Calculated properties

Q: What does LDA give for a (10-10) surface slab of Mg3Ir2PdIn3 (thickness: approx. 13 Å, indexing: ordered cell, substitution: Hg for outermost In)?
A: The work function is 3.72 eV.

Q: What does HSE06 give for a (100) surface slab of Cu8Al (around 8 Å thick, {110} surface in the parent cubic setting, substitutional Ag on the outermost Cu sites)?
A: The work function is 4.09 eV.